- heterogeneous reaction ZrF4(gas) + 4 SiCl4(gas) + 8 H2(gas) → ZrSi2(solid) + 2 SiF2(gas) + 16 HCl(gas): RPBE//rev-vdW-DF2 (remark: this method missed its lab check, putting depositions too far uphill) reaction energy without zero-point or thermal corrections 13.80 eV, ΔG_rxn (200 °C, each gas at 1 bar) 9.72 eV, ΔG_rxn (300 °C, each gas at 1 bar) 8.88 eV, ΔG_rxn (400 °C, each gas at 1 bar) 8.05 eV
- reaction ZrF4 (gas) + 7/2 (AlI3)2 (gas) + 21/2 H2 (gas) → ZrAl3 (solid) + 4 AlF (gas) + 21 HI (gas): r2SCAN+rVV10//rev-vdW-DF2 (remark: this method missed its lab check, putting depositions too far uphill) reaction energy without zero-point or thermal corrections 30.12 eV, ΔG_rxn (200 °C, each gas at 1 bar) 22.02 eV, ΔG_rxn (300 °C, each gas at 1 bar) 20.51 eV, ΔG_rxn (400 °C, each gas at 1 bar) 19.04 eV